DFT results

BaSrTe₄ in P4/nbm, #125, negative charge carriers (e⁻) by HSE06 + SOC -> S (600 K, doping 1e+18 cm⁻³) -692 uV/K, S (600 K, doping 1e+19 cm⁻³) -495 uV/K, S (600 K, doping 1e+20 cm⁻³) -302 uV/K, S (600 K, doping 1e+21 cm⁻³) -139 uV/K
CaAl₁₂Si₄O₂₇ in P-3, #147, evaluated at temperature T = 300 K by r2SCAN -> frequency below which phonons contribute 50% of κL 106 cm^-1, frequency below which phonons contribute 90% of κL 308 cm^-1